fluorinated bixbyite Y2O3(111) surface (3.1 bridging F/nm²), surface Y atom (bonded to 5 O, and to O of the adsorbate; 1.4 Å below the adsorbate-free surface's top heavy atom; one of 3 alike) beside reacted acetic acid (split into C2H3O2 (on Y) and H (on O)), adsorbed at an areal density of 0.52/nm² | r2SCAN+rVV10 (remark: other products may be lower) | Y-O bond length (min): 2.23 angstrom | longest Y–O bond: 2.34 angstrom | interatomic distance of the Y-O bond (substrate to adsorbate): 2.58 angstrom